DFT results

Cs<sub>2</sub>Sn<sub>2</sub>Cl<sub>3</sub>Br<sub>3</sub> in P4mm, tetragonal
functional: DFT-PBE
ρ: 3.695 g/cm³
nearest-neighbor distance averaged over all atoms: 3.071 Å
unit-cell edge length a: 5.757 Å
unit-cell parameter c: 11.52 Å

Al<sub>3</sub>P<sub>3</sub>N<sub>8</sub> in R-3m, rhombohedral
functional: DFT-PBE
ρ: 3.998 g/cm³
nearest-neighbor distance averaged over all atoms: 1.760 Å
unit-cell edge length a: 5.468 Å
unit-cell parameter c: 13.76 Å
mean distance between the P site and its first-shell neighbors: 1.782 Å

GeTi<sub>2</sub>O<sub>6</sub> in C2, monoclinic
functional: DFT-PBE
ρ: 2.699 g/cm³
nearest-neighbor distance averaged over all atoms: 1.784 Å
unit-cell edge length a: 9.476 Å
lattice parameter b: 5.651 Å
unit-cell parameter c: 6.076 Å
lattice parameter β (conventional cell): 91.58 °

Al<sub>3</sub>Ge in P6<sub>3</sub>/mmc, hexagonal
functional: DFT-PBE
ρ: 3.687 g/cm³
nearest-neighbor distance averaged over all atoms: 2.870 Å
unit-cell edge length a: 5.757 Å
unit-cell parameter c: 4.819 Å
mean bond length between the Al site and its 12 nearest neighbours: 2.902 Å

In<sub>2</sub>O<sub>3</sub> in P-4m2, tetragonal
functional: DFT-PBEsol
ρ: 6.557 g/cm³
nearest-neighbor distance averaged over all atoms: 2.194 Å
unit-cell edge length a: 3.680 Å
unit-cell parameter c: 5.193 Å
mean bond length between the In site and its 6 nearest neighbours: 2.222 Å
experimental value: In2O3 (Ia-3): density 7.2 g/cm³

Na<sub>2</sub>AgF<sub>4</sub> in Cmmm, orthorhombic
functional: DFT-PBE
ρ: 3.380 g/cm³
nearest-neighbor distance averaged over all atoms: 2.160 Å
unit-cell edge length a: 6.261 Å
lattice parameter b: 9.854 Å
unit-cell parameter c: 3.660 Å
mean bond length between the Na site and its 4 nearest neighbours: 2.232 Å

TaReS2Se2 in P-6m2
functional: PBE+D3(BJ)
ρ: 8.438 g/cm³
nearest-neighbor distance averaged over all atoms: 2.490 Å
unit-cell edge length a: 3.332 Å
unit-cell parameter c: 12.06 Å
mean bond length between the Ta site and its 6 nearest neighbours: 2.576 Å

BeSnP2 in I-42d
functional: DFT-PBEsol
ρ: 4.034 g/cm³
nearest-neighbor distance averaged over all atoms: 2.259 Å
unit-cell edge length a: 5.373 Å
unit-cell parameter c: 10.82 Å
mean bond length between the Be site and its 4 nearest neighbours: 2.174 Å

Li<sub>3</sub>AuO<sub>3</sub> in P4<sub>2</sub>/mnm, tetragonal
functional: DFT-PBE
ρ: 5.766 g/cm³
nearest-neighbor distance averaged over all atoms: 1.953 Å
unit-cell edge length a: 9.208 Å
unit-cell parameter c: 3.611 Å
mean bond length between the Au site and its 4 nearest neighbours: 2.041 Å
experimental value: density 5.93 g/cm³ (powder, from unit cell), a = 9.111, c = 3.576 Å (X-ray powder diffraction)

MoCr<sub>2</sub>Pb<sub>6</sub> in C222, orthorhombic
functional: DFT-PBE
remark: not the ground state; doubtful
ρ: 10.66 g/cm³
nearest-neighbor distance averaged over all atoms: 3.082 Å
unit-cell edge length a: 5.729 Å
lattice parameter b: 9.697 Å
unit-cell parameter c: 8.095 Å
mean bond length between the Pb site and its 10 nearest neighbours: 3.227 Å

YScIn4N6 in Cm
functional: DFT (r2SCAN)
ρ: 5.924 g/cm³
nearest-neighbor distance averaged over all atoms: 2.145 Å
unit-cell edge length a: 6.231 Å
lattice parameter b: 10.78 Å
unit-cell parameter c: 5.650 Å
lattice parameter β (conventional cell): 90.12 °

LiScTe2 in R3m
functional: DFT-PBEsol
ρ: 3.911 g/cm³
nearest-neighbor distance averaged over all atoms: 2.706 Å
unit-cell edge length a: 4.595 Å
unit-cell parameter c: 21.39 Å
mean bond length between the Sc site and its 4 nearest neighbours: 2.790 Å